{"compound": "Ba2SnGeO6", "space_group": "P4/mmm, tetragonal", "system": "(001) plane strained biaxially by -1.2%", "method": "MACE-MPA-0 (machine-learned potential)", "strain energy [meV per atom]": 3.332, "mean in-plane stress (negative in compression) [GPa]": -3.345}
{"compound": "Sc2TaNbO8", "space_group": "Pnc2, orthorhombic", "system": "(001) plane strained biaxially by -1.2%", "method": "MACE-MPA-0 (machine-learned potential)", "strain energy [meV per atom]": 3.596, "mean in-plane stress (negative in compression) [GPa]": -4.075}
{"compound": "Ir4CoAl5", "space_group": "P4/mmm", "system": "-1.2% biaxial strain in the (001) plane", "method": "SevenNet-0 (machine-learned potential)", "strain energy [meV per atom]": 0.696, "mean in-plane stress (negative in compression) [GPa]": -0.773}
{"compound": "LiO2Br", "space_group": "P42/ncm, tetragonal", "system": "(001) in-plane biaxial strain of +2.4%, no out-of-plane cell relaxation", "method": "r2SCAN+D3(BJ)", "strain energy [meV per atom]": 3.058, "mean in-plane stress (negative in compression) [GPa]": 1.843}
{"compound": "Al2Zr2TeSe", "space_group": "P4mm, tetragonal", "system": "(110) plane strained biaxially by +2%", "method": "PET-OMat-S (machine-learned potential)", "strain energy [meV per atom]": 3.796, "mean in-plane stress (negative in compression) [GPa]": 1.497}
{"compound": "SrCaIrRh3", "space_group": "R3m, rhombohedral", "system": "(11-20) plane strained biaxially by +2%", "method": "PET-MAD-S 1.6 (machine-learned potential)", "strain energy [meV per atom]": 9.045, "mean in-plane stress (negative in compression) [GPa]": 3.825}
{"compound": "hexagonal CrSi2", "system": "uniaxial [11-20] strain of +1%", "method": "SCAN+rVV10", "strain energy [meV per atom]": 1.380, "tension-positive uniaxial stress [GPa]": 3.874}
{"compound": "Ni3Sn", "space_group": "P63/mmc", "system": "+3% uniaxial strain along [11-20]", "method": "PET-MAD-S 1.6 (machine-learned potential)", "strain energy [meV per atom]": 5.705, "tension-positive uniaxial stress [GPa]": 4.609}
{"compound": "ordered Si0.125Ge0.875", "space_group": "P-4m2, tetragonal", "system": "uniaxial [001] strain of -3%", "method": "MACE-MPA-0 (machine-learned potential)", "strain energy [meV per atom]": 5.083, "tension-positive uniaxial stress [GPa]": -2.271}
{"compound": "wurtzite-stannite Cu2ZnGeSe4", "system": "(100) in-plane biaxial strain of +1.6%, no out-of-plane cell relaxation", "method": "PBEsol", "strain energy [meV per atom]": 5.137, "mean in-plane stress (negative in compression) [GPa]": 2.421}
{"compound": "Cs2SiS3", "space_group": "C2/m, monoclinic", "system": "uniaxial [100] strain of +3%", "method": "PET-OMat-S (machine-learned potential)", "strain energy [meV per atom]": 2.012, "tension-positive uniaxial stress [GPa]": 0.598}
{"compound": "Ag15P4S16Cl3", "space_group": "I-43d, cubic", "system": "(110) plane strained biaxially by -1.5%", "method": "r2SCAN", "remark": "doubtful: the cells may differ in a second way, such as a distortion that only some of them made, so their differences needn't come from the stated change", "strain energy [meV per atom]": 0.065, "mean in-plane stress (negative in compression) [GPa]": -0.178}
{"compound": "MgVO3", "space_group": "Cmcm, orthorhombic", "system": "(100) plane strained biaxially by +0.8%", "method": "MACE-MPA-0 (machine-learned potential)", "strain energy [meV per atom]": 1.339, "mean in-plane stress (negative in compression) [GPa]": 1.818}
{"compound": "Ag2Cu3Al5", "space_group": "Cm, monoclinic", "system": "(100) plane strained biaxially by -0.8%", "method": "PET-OMAD-S (machine-learned potential)", "strain energy [meV per atom]": 1.071, "mean in-plane stress (negative in compression) [GPa]": -1.435}
{"compound": "Ti3Fe2Pd", "space_group": "P4/mmm, tetragonal", "system": "(001) plane strained biaxially by +3%", "method": "EAM (force field)", "strain energy [meV per atom]": 4.067, "mean in-plane stress (negative in compression) [GPa]": 1.699}
{"compound": "CdZn6Se7", "space_group": "R3m, rhombohedral", "system": "(0001) plane strained biaxially by +0.75%", "method": "Stillinger-Weber (force field)", "strain energy [meV per atom]": 1.029, "mean in-plane stress (negative in compression) [GPa]": 0.945}
{"compound": "KMnVF6", "space_group": "P312, trigonal", "system": "(0001) plane strained biaxially by -1%", "method": "CHGNet 0.3.0 (machine-learned potential)", "strain energy [meV per atom]": 0.502, "mean in-plane stress (negative in compression) [GPa]": -0.478}
{"compound": "CaCdCu4O6", "space_group": "Pmm2, orthorhombic", "system": "(001) plane strained biaxially by +0.5%", "method": "PET-MAD-S 1.6 (machine-learned potential)", "strain energy [meV per atom]": 0.372, "mean in-plane stress (negative in compression) [GPa]": 0.995}
{"compound": "Ba2HfGeO6", "space_group": "P4/mmm, tetragonal", "system": "uniaxial [100] strain of +1%", "method": "PBEsol", "strain energy [meV per atom]": 1.066, "tension-positive uniaxial stress [GPa]": 2.557}
{"compound": "Au3InBi", "space_group": "P3m1", "system": "+2% biaxial strain in the (0001) plane", "method": "OFR2", "remark": "doubtful", "strain energy [meV per atom]": 6.236}
{"compound": "Al2TiO5", "space_group": "Pnnm, orthorhombic", "system": "(010) plane strained biaxially by +2%", "method": "rigid-ion Morse (force field)", "strain energy [meV per atom]": 6.386, "mean in-plane stress (negative in compression) [GPa]": 4.310}
{"compound": "WAl5", "space_group": "R32, rhombohedral", "system": "(10-10) plane strained biaxially by -1%", "method": "PET-OMAD-S (machine-learned potential)", "strain energy [meV per atom]": 2.961, "mean in-plane stress (negative in compression) [GPa]": -3.068}
{"compound": "In2ZrSe3", "space_group": "P21/m, monoclinic", "system": "(010) in-plane biaxial strain of +2.4%, no out-of-plane cell relaxation", "method": "r2SCAN+rVV10", "strain energy [meV per atom]": 4.604, "mean in-plane stress (negative in compression) [GPa]": 1.046}
{"compound": "TaP", "space_group": "I41md, tetragonal", "system": "(100) plane strained biaxially by -1.5%", "method": "PBEsol", "strain energy [meV per atom]": 7.744, "mean in-plane stress (negative in compression) [GPa]": -5.405}